Simulation summary

* aqueous [Ce(NO3)(H2O)8]²⁺, capped square antiprismatic, doublet, ligand bound by 1 O; ligand, in any protonation state: nitrate: B3LYP-D4/C-PCM with no outer waters bond length from Ce to the ligand's O 2.666 Å, shortest bond length from Ce to water 2.578 Å, longest bond length from Ce to water 2.616 Å
* aqueous [Ce(HO2)(H2O)6]²⁺, distorted square antiprismatic, doublet, ligand bound by 1 O and 1 OH, protonated at coordinated O; ligand, in any protonation state: peroxide: B3LYP-D4/C-PCM with no outer waters bond length from Ce to the ligand's O 2.296 Å, bond length from Ce to the ligand's OH 2.549 Å, shortest bond length from Ce to water 2.583 Å, longest bond length from Ce to water 2.616 Å